Within GGA-PBEsol, WMo3C4 (space group Pmm2, no. 25) is found to have a lowest optical phonon at the zone centre (negative if imaginary) of 199.6 cm⁻¹, an electron-phonon coupling constant λ of 0.169 and an electrons' mean free path at 300 K of 23.05 nm.
MgVI4 (space group R-3m) (+1.2% uniaxial strain along [11-20]) was studied in r²SCAN+D3(BJ), where its lowest optical phonon at the zone centre (negative if imaginary) equals 17.04 cm⁻¹.
In2Al3P4Sb (space group R3m, no. 160) (+2% biaxial (11-20) strain at constant perpendicular cell length) was studied in GGA-PBEsol (remark: without LO-TO splitting), where its top optical phonon equals 418 cm-1.
Within GGA-PBEsol, V5Al (space group Cmmm, no. 65) is found to have a lowest optical phonon at the zone centre (negative if imaginary) of 146.1 cm⁻¹.
Within HSEsol, Sr3GaO (space group Pm-3m, no. 221) is found to have a density of states within about 0.2 eV of the Fermi level of 0.463 states/eV per atom.
MgZrZn (space group P4/nmm, no. 129) ((001) biaxial strain, ε = +1.2%) was studied in GGA-PBEsol, where its density of states within about 0.2 eV of the Fermi level equals 0.603 states/eV per atom, its energy relative to the unstrained cell equals 1.928 meV/atom and its mean in-plane stress, positive in tension equals 1.248 GPa.
W2GaP (space group P4mm) (on the lattice of W2SiP) was studied in SOGGA11 (remark: without LO-TO splitting), where its top optical phonon equals 291 cm-1.
Mn4Al3Si (space group P4/mmm) was studied in PET-OMat-S (machine-learned potential), where its bulk modulus equals 154 GPa.
Within GFN1-xTB (tight binding), AlB4N5 (space group I-4m2, no. 119) (under 10 GPa) is found to have a calculated smallest direct gap of 4.133 eV.
Mg4HfAg (space group P4/mmm) was studied in PET-MAD-S 1.6 (machine-learned potential), where its energy of formation equals -0.02 eV/atom.
wurtzite-derived Zn2PN3 (under uniaxial strain of -1% in the [100] direction) was studied in GGA-PBEsol, where its energy relative to the unstrained cell equals 0.889 meV/atom and its uniaxial stress, positive in tension equals -2.740 GPa.
ZrPt2Se4Te2 (space group P-3m1, no. 164) was studied in r²SCAN+rVV10, where its volume equals 24.1 Å³/atom.